First-principles data

| formula | method | remark | result |
|---|---|---|---|
| cuprite Cu2O(111) with a tetragonal Ba2CaWO6(101) overlayer | r²SCAN+rVV10 | - | work of separation W_sep 1.36 J m⁻²; closest atomic contact across the interface 1.84 Å; interfacial dipole -2.40 eV |
| cubic FeCo(110) deposited on cubic Cu3TaSe4(110) | r²SCAN+rVV10 with HSE06 band edges | this method failed a lab check: a barrier's change between two metals on one substrate | n-type SBH 1.20 eV; p-type SBH 1.20 eV |
| tetragonal AgInS2(101) with a cubic CoSi2(110) overlayer | r²SCAN+rVV10 | this method failed a lab check: work of separation | work of separation W_sep 1.24 J m⁻² |
| P-4m2 CdZnTe2(001) [zincblende (100)] on P4mm PbTiO3(100) | r²SCAN+rVV10 | - | work of separation W_sep 0.63 J m⁻²; closest atomic contact across the interface 2.05 Å; interfacial dipole 1.07 eV |
| cubic HfO2(111) with a zircon-type NbBO4(100) overlayer | r²SCAN+rVV10 | - | work of separation W_sep 1.35 J m⁻²; closest atomic contact across the interface 1.90 Å; interfacial dipole 1.05 eV |
| Cu(111)/Ti-terminated Ti2AlC(0001) (211 MAX structure) interface | r²SCAN+rVV10 | - | film–substrate separation 2.25 Å |
| interface of PbSnO3 with KTaO3 grown on KTaO3(001) | a dielectric-dependent hybrid + SOC | - | band offset VBM(PbSnO3) − VBM(KTaO3) 0.569 eV; computed energy gap of PbSnO3 3.183 eV; computed energy gap of KTaO3 3.775 eV |
| largely disordered BaNi on amorphous Al2O3 with 7 O/nm² between them | r²SCAN | a learned potential made the glass; this method failed its lab check | effective work function (EWF) 3.215 eV |
| trigonal ZrS2(0001)/orthorhombic Sr2Si(001) heterojunction | r²SCAN+rVV10 with HSE06 band edges | - | band offset VBM(ZrS2) − VBM(Sr2Si) -1.08 eV; band offset CBM(ZrS2) − CBM(Sr2Si) -0.20 eV |
| tetragonal SnO(001) with a rhombohedral Bi(0001) overlayer | r²SCAN+rVV10 | this method failed a lab check: work of separation | work of separation W_sep 0.34 J m⁻² |
| BiOI on HfNCl | r²SCAN+rVV10 with HSE06 band edges | this method failed a lab check: barrier for holes | band offset VBM(HfNCl) − VBM(BiOI) -0.698 eV |
| trigonal La2O3(0001) with a L12 ScRh3(100) overlayer | r²SCAN+rVV10 | this method failed a lab check: work of separation | work of separation W_sep 1.61 J m⁻² |
| Sn(100)/ThO2(111) (fluorite structure) interface | r²SCAN+rVV10 with HSE06 band edges | - | n-type SBH 2.37 eV |
| Sc3Hf/a-SiO2 interface | r²SCAN | a learned potential made the glass | effective work function (EWF) 3.350 eV; work function Φ of the detached electrode 3.046 eV |
| interface of InSb0.75P0.25 with Al0.125In0.875Sb grown on Al0.125In0.875Sb(001) | HSE06 + SOC | a layer has next to no gap | band offset CBM(In0.875Al0.125Sb) − CBM(InP0.25Sb0.75) 0.352 eV; band offset VBM(InP0.25Sb0.75) − VBM(In0.875Al0.125Sb) -0.014 eV; computed energy gap of InSb0.75P0.25 -0.033 eV; computed energy gap of Al0.125In0.875Sb 0.305 eV |
| largely disordered IrTi/a-HfO2 interface, with 4.5 interfacial O atoms per nm² | r²SCAN | a learned potential made the glass; this method failed its lab check | effective work function (EWF) 4.208 eV |
| a-SiO2/largely crystalline HfO2 with a layer of (Sn,Sr)O_x, Sn:Sr = 50:50 | r²SCAN with HSE06's opening | a learned potential made the glass | computed slab band gap 3.865 eV |
| crystalline MoRh on amorphous HfO2 with 2 O/nm² between them | r²SCAN | a learned potential made the glass | work function Φ of the detached electrode 5.134 eV; work of separation with slabs frozen at the interface geometry 2.629 J m⁻² |
| GeS/GaS vdW heterojunction | r²SCAN+rVV10 with HSE06 band edges | this method failed a lab check: barrier for holes | band offset VBM(GaS) − VBM(GeS) -1.341 eV |
| crystalline Ti3Zn on amorphous ZrO2 with 2 O/nm² between them | r²SCAN with HSE06 band edges | a learned potential made the glass; doubtful | p-type SBH 4.207 eV |
| I-4 Ti3Ge(101) on Pmc21 ScAlN2(100) [wurtzite (11-20)] | r²SCAN+rVV10 with HSE06 band edges | this method failed a lab check: a barrier's change between two metals on one substrate | n-type SBH 1.36 eV; p-type SBH 2.85 eV |
| interface of Pb0.5Sr0.5HfO3 with PbTi0.25Hf0.75O3 grown on PbTi0.25Hf0.75O3(001) | a dielectric-dependent hybrid + SOC | this method failed a lab check: barrier for electrons | band offset CBM(PbHf0.75Ti0.25O3) − CBM(Sr0.5Pb0.5HfO3) -0.857 eV |
| P4/nmm LaOCl(001) on P-6m2 WN(10-10) | r²SCAN+rVV10 | this method missed its lab check | out-of-plane static dielectric constant of the film material (bulk value) 10.5; bulk-crystal electronic permittivity of the film material in the film's out-of-plane direction 3.95 |
| CuPd(110) on YF3(010) (β-YF3 structure) | r²SCAN+rVV10 | - | film–substrate separation 2.41 Å |